First-principles data

1. tetragonal Na-Sn compound NaSn$_5$ [No. 113], In$_\text{Na}$, 1 out of 4: LDA (remark: doubtful: it includes the strain energy of another functional's geometry) substitutional energy 0.93 eV
2. Pd2Si [I4/mmm], Au substituting for Pd, under +1.5% of biaxial strain in the (001) plane, 1 in 16: PBEsol substitutional energy 1.07 eV
3. alpha-Si$_3$N$_4$, Se$_\text{N}$ (site 1 of 4), 1 out of 16: PBE+D3(BJ) (remark: doubtful: it includes the strain energy of another functional's geometry) substitutional energy 6.34 eV
4. tetragonal HgBa$_2$CuO$_4$ (mercury barium copper oxide) [No. 123], Sb$_\text{Hg}$, 1 out of 4: MACE-MPA-0 (machine-learned potential) substitutional energy -0.75 eV
5. ScTaB4 [Pmmm], Zr substituting for Sc, 1 in 4: SevenNet-l3i5 (machine-learned potential) substitutional energy -0.04 eV
6. rhombohedral VCoNiSi$_3$ (vanadium cobalt nickel silicide) [No. 160], Ta$_\text{V}$, 1 out of 4: WC (remark: doubtful: it includes the strain energy of another functional's geometry) substitutional energy 0.24 eV
7. monoclinic SnSi$_5$Ge$_5$C [No. 6], In$_\text{Si}$ (site 1 of 5), 1 out of 10: r2SCAN substitutional energy -0.97 eV
8. cubic Laves phase Cr$_2$Nb, Mo$_\text{Cr}$, 1 out of 16: r2SCAN+rVV10 substitutional energy 0.11 eV
9. trigonal ordered Cd$_{0.5}$Zn$_{0.5}$S$_{0.5}$Se$_{0.5}$ [No. 156], Ga$_\text{Cd}$ (site 1 of 3), 1 out of 9: PBEsol substitutional energy 0.94 eV
10. NbTaSi2 [Pmm2], Pb substituting for Ta, 1 in 8: r2SCAN (remark: doubtful: it includes the strain energy of another functional's geometry) substitutional energy 3.72 eV
11. cubic Pt-Mg compound PtMg$_2$ [No. 225], Cd$_\text{Mg}$, 1 out of 16: PBE substitutional energy 0.53 eV
12. TiMoS4 [P-6m2], P substituting for S (next to 3 Ti), 1 in 16: LDA (remark: doubtful: it includes the strain energy of another functional's geometry) substitutional energy 2.54 eV
13. beta-HGaO$_2$, Mg$_\text{Ga}$, 1 out of 8: r2SCAN substitutional energy 0.48 eV
14. triclinic ordered W$_{0.5}$Mo$_{0.5}$Te$_{0.5}$Se$_{1.5}$ [No. 1], Sb$_\text{Se}$ (site 3 of 6), 1 out of 12: optB88-vdW (remark: doubtful: it includes the strain energy of another functional's geometry) substitutional energy 1.87 eV
15. tetragonal LaC$_2$, N$_\text{C}$, 1 out of 16: rVV10 (remark: doubtful: it includes the strain energy of another functional's geometry) substitutional energy -1.33 eV
16. orthorhombic WGe$_2$ (tungsten germanide) [No. 71], Hf$_\text{W}$, 1-in-9 doping, with +0.8% equibiaxial strain parallel to (100): r2SCAN (remark: doubtful: it includes the strain energy of another functional's geometry) substitutional energy -1.34 eV